First-principles data

r2SCAN+rVV10 gives Al-substituted polar orthorhombic Hf0.5Zr0.5O2 with Al on 6.25% of cation sites and 1.56% of the O sites vacant to compensate it ((001)-oriented film, ε = +2% (biaxial), one Hf15Zr15Al2O63 special quasirandom structure, monodomain, x1 along the long cell axis, x3 along P referenced to fluorite) (remark: not checked against measurements) a C11 of 211 GPa, a C22 of 354 GPa, a C33 of 361 GPa, a C23 of 117 GPa, a C13 of 69 GPa and a C12 of 61 GPa.
r2SCAN gives interstitial Ir in alpha-quartz SiO2 (space group P3221) (in its lowest form at each charge) (remark: not checked against measurements) a relaxation volume in charge state +2 with the Fermi level at the valence band maximum of 11.5 Å^3 and a relaxation volume for q = +2, EF at the CBM of 41.3 Å^3.
LAK on r2SCAN geometries predicts that a Zn atom (neighbours O at 1.92, 1.96 and 2.00 Å; H at 1.69 Å; nearest metal Zn at 3.01 Å; 1.69 Å from the defect) at interstitial H (charge -1; as H on metal; nearest metals Zn at 1.7 Å, Zn at 1.8 Å, In at 2.2 Å, Zn at 3.3 Å and Zn at 3.3 Å) in amorphous In-Zn oxide (In:Zn = 1:1) (remark: such values missed their lab check; a learned potential made the glass; usually not the lowest form at this charge; includes a lasting rearrangement of the glass) has a ⁶⁷Zn quadrupolar coupling constant C_Q of 8.8 MHz and a ηQ of 0.80.
rev-vdW-DF2 gives solid Ga(hfac)3 (molecular solid, P21/c, 4 f.u. per primitive cell, assumed isostructural with the chromium analogue) a mean Ga–O bond distance of 1.977 Å, a minimum intermolecular F–C distance of 2.97 Å, a minimum intermolecular F–H distance of 2.47 Å, a shortest intermolecular fluorine–fluorine contact distance of 2.75 Å and a minimum intermolecular Ga–F distance of 4.00 Å.
transition-state theory on r2SCAN+rVV10 gives the reaction Mo(PhEt)2 → C16H19Mo* + H* (by C-H scission; Mo(PhEt)2 = bis(ethylbenzene)molybdenum) at a full inhibitor layer of (dimethylamino)trimethylsilane (bound by SiMe3(NMe2) → SiC5H14N* + ½ H2; 2.0 per nm²), less one molecule per cell, on pristine W(110) (1.48 nm² surface unit cell, gas-phase pressure of 10 Pa) (remark: not checked against measurements; a structure isn't fully relaxed; with estimated vibrations) a log10(net TOF / s⁻¹) at 150 °C, without competing reactions of 4.2, a log10(net TOF / s⁻¹) at 250 °C, without competing reactions of 4.1 and a log10(net TOF / s⁻¹) at 350 °C, without competing reactions of 4.1.
RPBE on rescaled r2SCAN geometries predicts that a free-standing 0.71 nm thick (100) film of CoSi2 (space group Fm-3m) (5 atomic layers, both faces Si-terminated) (remark: not checked against measurements) has an energy per atom relative to the bulk crystal at 0 K (excess atoms referenced to diamond-structure Si) of 0.364 eV atom⁻¹ and a 0 K surface excess energy per nominal area with a diamond-cubic silicon reservoir for off-stoichiometric atoms of 1.61 J/m².
ωB97M-V/SMD//B3LYP-D4 predicts that the aqueous reaction H3PO4 + Zn(OH)(OZn(OH)(H2O)2)(H2O)2 → Zn(OH)(OP(O)(OH)2)(H2O)2 + Zn(OH)2(H2O)2 (1 mol dm⁻³ in pure water, undissociated forms, no explicit solvent) (remark: checked against only a few measurements) has a reaction free energy at 25 °C of -21.1 kJ/mol and an electronic energy change of the reaction of -11.7 kJ/mol.
PBEsol ΔSCF on r2SCAN+rVV10 geometries gives a Br atom (bonded to H, and to Al of the surface) of intact adsorbed HBr on bare AlN(10-10) (coverage 1.08 per nm²) (remark: its lab check passed, but had no case like this; at best metastable, as a reacted form is lower) a Br 3d5/2 binding energy (referenced to the vacuum level of the adsorbate-free surface, calibrated to one measured line) of 76.69 eV.
r2SCAN-D4//ωB97X-D3(BJ) predicts that the gas-phase dissociative ionization e⁻ + Co(C2Me2)(CO)(NO) → Co(C2Me2)(CO)⁺ + NO + 2 e⁻ (C2Me2: 2-butyne) (remark: not checked against measurements) has a thermodynamic threshold (T = 0 K) of 9.32 eV.
LAK ΔSCF on r2SCAN geometries predicts that the O atom (of those within 4 Å) whose 1s level changes most at an O vacancy holding one H (charge -1; with two electrons trapped on metals) in a-InGaZnO (In:Ga:Zn = 1:3:6) (remark: not checked against measurements; a learned potential made the glass; without the cell's charged background, about 0.2 eV higher per unit of positive charge; some sites may ionize in a larger cell; some sites aren't minima in HSE06; some sites include a lasting rearrangement of the glass; most sites are probably less stable than at charge +1) has a mean shift in O 1s core-electron binding energy (ΔCEBE) across 12 sites, measured from the oxygen average in the defect-free film of -0.46 eV, a XPS binding-energy shift of O 1s from the oxygen average in the defect-free film (lowest value among 12 sites) of -1.14 eV and a shift in O 1s core-electron binding energy (ΔCEBE) from the O average of the film without defects, maximum of 12 sites of 0.18 eV.
HSE06 gives W on As's site in As2Se3 (space group C2/m) (on the 4i site with 6 Se neighbours at a mean 2.68 Å) (remark: a further charge may be stable; this method missed its lab check) a highest stable charge q of 3 e.
HSE06 on r2SCAN geometries predicts that a Ga atom (bonded to 5 O; 3.22 Å from the defect) at interstitial H (charge -1; as H on metal; nearest metals Zn at 1.7 Å, Zn at 1.7 Å, Ga at 2.5 Å, Zn at 3.0 Å and Ga at 3.2 Å) in amorphous In-Ga-Zn oxide (In:Ga:Zn = 1:1:2) (remark: such values missed their lab check; a learned potential made the glass; usually not the lowest form at this charge) has a ⁷¹Ga quadrupole coupling constant (C_Q) of -9.5 MHz.